Simulation summary

When PtCaSbO6 (space group P-31c) is calculated with r²SCAN, the per-axis rms displacement of Ca atoms from equilibrium at 0 K is 0.049 angstrom, the per-axis rms displacement of Pt atoms from equilibrium at 0 K is 0.027 angstrom, the per-axis rms displacement of Sb atoms from equilibrium at 0 K is 0.032 angstrom and the per-axis rms displacement of O atoms from equilibrium at 0 K is 0.056 angstrom.
We ran r²SCAN on CuBaP2O7 (space group P-1) and found that its per-axis rms displacement of Ba atoms from equilibrium at 0 K is 0.038 angstrom, its per-axis rms displacement of Cu atoms from equilibrium at 0 K is 0.042 angstrom, its per-axis rms displacement of P atoms from equilibrium at 0 K is 0.042 angstrom and its per-axis rms displacement of O atoms from equilibrium at 0 K is 0.060 angstrom.
When antifluorite dimagnesium carbide is calculated with r²SCAN, the per-axis rms displacement of Mg atoms from equilibrium at 0 K is 0.054 angstrom and the per-axis rms displacement of C atoms from equilibrium at 0 K is 0.058 angstrom.
When Sb4Te3 (space group R-3m) is calculated with r2SCAN+rVV10, the per-axis rms displacement of Sb atoms from equilibrium at 0 K is 0.043 angstrom and the per-axis rms displacement of Te atoms from equilibrium at 0 K is 0.041 angstrom.
When nickel manganese sulfide (Ni3MnS4) (space group P-43m) is calculated with r²SCAN, the per-axis rms displacement of Ni atoms from equilibrium at 0 K is 0.047 angstrom, the per-axis rms displacement of Mn atoms from equilibrium at 0 K is 0.038 angstrom and the per-axis rms displacement of S atoms from equilibrium at 0 K is 0.050 angstrom.
We ran r²SCAN on olivine iron germanium sulfide and found that its per-axis rms displacement of Fe atoms from equilibrium at 0 K is 0.050 angstrom, its per-axis rms displacement of Ge atoms from equilibrium at 0 K is 0.041 angstrom and its per-axis rms displacement of S atoms from equilibrium at 0 K is 0.051 angstrom.
We ran r2SCAN+rVV10 on barium indium bismuth oxide (Ba2InBiO) (space group P21/m) and found that its per-axis rms displacement of Ba atoms from equilibrium at 0 K is 0.042 angstrom, its per-axis rms displacement of In atoms from equilibrium at 0 K is 0.043 angstrom, its per-axis rms displacement of Bi atoms from equilibrium at 0 K is 0.038 angstrom and its per-axis rms displacement of O atoms from equilibrium at 0 K is 0.065 angstrom.
We ran r2SCAN+U on FeMg2TeO6 (space group P1) and found that its per-axis rms displacement of Mg atoms from equilibrium at 0 K is 0.050 angstrom, its per-axis rms displacement of Fe atoms from equilibrium at 0 K is 0.042 angstrom, its per-axis rms displacement of Te atoms from equilibrium at 0 K is 0.028 angstrom and its per-axis rms displacement of O atoms from equilibrium at 0 K is 0.053 angstrom.
When scandium gallium oxide (Sc3Ga5O12) (space group Ia-3d) is calculated with r²SCAN, the per-axis rms displacement of Sc atoms from equilibrium at 0 K is 0.045 angstrom, the per-axis rms displacement of Ga atoms from equilibrium at 0 K is 0.036 angstrom and the per-axis rms displacement of O atoms from equilibrium at 0 K is 0.054 angstrom.
When manganese tantalum selenide (MnTa2Se4) (space group C2/m) is calculated with r²SCAN, the per-axis rms displacement of Mn atoms from equilibrium at 0 K is 0.052 angstrom, the per-axis rms displacement of Ta atoms from equilibrium at 0 K is 0.030 angstrom and the per-axis rms displacement of Se atoms from equilibrium at 0 K is 0.038 angstrom.
We ran r2SCAN+rVV10 on scandium(III) selenide (Sc2Se3) (space group P21/m) and found that its per-axis rms displacement of Sc atoms from equilibrium at 0 K is 0.048 angstrom and its per-axis rms displacement of Se atoms from equilibrium at 0 K is 0.042 angstrom.
When α-pentatantalum trisilicide (space group I4/mcm) is calculated with r²SCAN, the per-axis rms displacement of Ta atoms from equilibrium at 0 K is 0.027 angstrom and the per-axis rms displacement of Si atoms from equilibrium at 0 K is 0.042 angstrom.
We ran r2SCAN+U on delafossite CuCoO2 (space group R-3m) and found that its per-axis rms displacement of Cu atoms from equilibrium at 0 K is 0.044 angstrom, its per-axis rms displacement of Co atoms from equilibrium at 0 K is 0.032 angstrom and its per-axis rms displacement of O atoms from equilibrium at 0 K is 0.047 angstrom.
When lanthanum bismuth sulfide (La3BiS6) (space group R-3) is calculated with r2SCAN+rVV10, the per-axis rms displacement of La atoms from equilibrium at 0 K is 0.038 angstrom, the per-axis rms displacement of Bi atoms from equilibrium at 0 K is 0.036 angstrom and the per-axis rms displacement of S atoms from equilibrium at 0 K is 0.056 angstrom.
When MgNiP2O7 (space group C2) is calculated with r2SCAN+U, the per-axis rms displacement of Mg atoms from equilibrium at 0 K is 0.054 angstrom, the per-axis rms displacement of Ni atoms from equilibrium at 0 K is 0.042 angstrom, the per-axis rms displacement of P atoms from equilibrium at 0 K is 0.039 angstrom and the per-axis rms displacement of O atoms from equilibrium at 0 K is 0.059 angstrom.
When CaSeO3 (space group P21/c) is calculated with r²SCAN, the per-axis rms displacement of Ca atoms from equilibrium at 0 K is 0.049 angstrom, the per-axis rms displacement of Se atoms from equilibrium at 0 K is 0.038 angstrom and the per-axis rms displacement of O atoms from equilibrium at 0 K is 0.063 angstrom.
We ran r2SCAN+U on nickel aluminum chromium oxide (NiAlCrO4) (space group P41) and found that its per-axis rms displacement of Ni atoms from equilibrium at 0 K is 0.039 angstrom, its per-axis rms displacement of Al atoms from equilibrium at 0 K is 0.042 angstrom, its per-axis rms displacement of Cr atoms from equilibrium at 0 K is 0.035 angstrom and its per-axis rms displacement of O atoms from equilibrium at 0 K is 0.050 angstrom.
We ran r²SCAN on ZnRhF6 (space group P-31c) and found that its per-axis rms displacement of Zn atoms from equilibrium at 0 K is 0.045 angstrom, its per-axis rms displacement of Rh atoms from equilibrium at 0 K is 0.034 angstrom and its per-axis rms displacement of F atoms from equilibrium at 0 K is 0.064 angstrom.
We ran r²SCAN on V2Cu3PbO8Cl2 (space group Ibam) and found that its per-axis rms displacement of Pb atoms from equilibrium at 0 K is 0.039 angstrom, its per-axis rms displacement of Cu atoms from equilibrium at 0 K is 0.044 angstrom, its per-axis rms displacement of V atoms from equilibrium at 0 K is 0.038 angstrom, its per-axis rms displacement of O atoms from equilibrium at 0 K is 0.060 angstrom and its per-axis rms displacement of Cl atoms from equilibrium at 0 K is 0.062 angstrom.
When barium titanium niobium oxide (Ba7Ti2Nb4O21) (space group R-3m) is calculated with r²SCAN, the per-axis rms displacement of Ba atoms from equilibrium at 0 K is 0.036 angstrom, the per-axis rms displacement of Ti atoms from equilibrium at 0 K is 0.038 angstrom, the per-axis rms displacement of Nb atoms from equilibrium at 0 K is 0.032 angstrom and the per-axis rms displacement of O atoms from equilibrium at 0 K is 0.059 angstrom.
When zinc orthoarsenite (Zn3As2O6) (space group Pbam) is calculated with r²SCAN, the per-axis rms displacement of Zn atoms from equilibrium at 0 K is 0.045 angstrom, the per-axis rms displacement of As atoms from equilibrium at 0 K is 0.041 angstrom and the per-axis rms displacement of O atoms from equilibrium at 0 K is 0.064 angstrom.
When FrK4H5 (space group C2/m) is calculated with r2SCAN+rVV10, the per-axis rms displacement of Fr atoms from equilibrium at 0 K is 0.048 angstrom, the per-axis rms displacement of K atoms from equilibrium at 0 K is 0.070 angstrom and the per-axis rms displacement of H atoms from equilibrium at 0 K is 0.175 angstrom.
When LiB6C (space group Amm2) is calculated with r²SCAN, the per-axis rms displacement of Li atoms from equilibrium at 0 K is 0.083 angstrom, the per-axis rms displacement of B atoms from equilibrium at 0 K is 0.050 angstrom and the per-axis rms displacement of C atoms from equilibrium at 0 K is 0.047 angstrom.
We ran r²SCAN on ZrCuSiP (space group P4/nmm) and found that its per-axis rms displacement of Zr atoms from equilibrium at 0 K is 0.033 angstrom, its per-axis rms displacement of Cu atoms from equilibrium at 0 K is 0.044 angstrom, its per-axis rms displacement of Si atoms from equilibrium at 0 K is 0.047 angstrom and its per-axis rms displacement of P atoms from equilibrium at 0 K is 0.045 angstrom.
When calcite-type ScBO3 (space group R-3c) is calculated with r²SCAN, the per-axis rms displacement of Sc atoms from equilibrium at 0 K is 0.041 angstrom, the per-axis rms displacement of B atoms from equilibrium at 0 K is 0.051 angstrom and the per-axis rms displacement of O atoms from equilibrium at 0 K is 0.054 angstrom.
We ran r²SCAN on CuAlTiS4 (space group Imma) and found that its per-axis rms displacement of Cu atoms from equilibrium at 0 K is 0.048 angstrom, its per-axis rms displacement of Al atoms from equilibrium at 0 K is 0.055 angstrom, its per-axis rms displacement of Ti atoms from equilibrium at 0 K is 0.052 angstrom and its per-axis rms displacement of S atoms from equilibrium at 0 K is 0.049 angstrom.
We ran r2SCAN+rVV10 on La2TeI2 (space group R-3m) and found that its per-axis rms displacement of La atoms from equilibrium at 0 K is 0.041 angstrom, its per-axis rms displacement of Te atoms from equilibrium at 0 K is 0.040 angstrom and its per-axis rms displacement of I atoms from equilibrium at 0 K is 0.046 angstrom.
When LaCuTe2 (space group P21/c) is calculated with r2SCAN+rVV10, the per-axis rms displacement of La atoms from equilibrium at 0 K is 0.038 angstrom, the per-axis rms displacement of Cu atoms from equilibrium at 0 K is 0.055 angstrom and the per-axis rms displacement of Te atoms from equilibrium at 0 K is 0.039 angstrom.
When Bi2O3 (space group P-421c) is calculated with r²SCAN, the per-axis rms displacement of Bi atoms from equilibrium at 0 K is 0.033 angstrom and the per-axis rms displacement of O atoms from equilibrium at 0 K is 0.066 angstrom.
We ran r²SCAN on Zr2Pt2AlBi (space group I-42d) and found that its per-axis rms displacement of Zr atoms from equilibrium at 0 K is 0.034 angstrom, its per-axis rms displacement of Pt atoms from equilibrium at 0 K is 0.029 angstrom, its per-axis rms displacement of Al atoms from equilibrium at 0 K is 0.050 angstrom and its per-axis rms displacement of Bi atoms from equilibrium at 0 K is 0.029 angstrom.
When AuAsSe (space group Pca21) is calculated with r2SCAN+rVV10, the per-axis rms displacement of Au atoms from equilibrium at 0 K is 0.036 angstrom, the per-axis rms displacement of As atoms from equilibrium at 0 K is 0.042 angstrom and the per-axis rms displacement of Se atoms from equilibrium at 0 K is 0.043 angstrom.
When barium neodymium oxide (BaNd2O4) (space group Pnma) is calculated with r²SCAN, the per-axis rms displacement of Ba atoms from equilibrium at 0 K is 0.037 angstrom, the per-axis rms displacement of Nd atoms from equilibrium at 0 K is 0.032 angstrom and the per-axis rms displacement of O atoms from equilibrium at 0 K is 0.061 angstrom.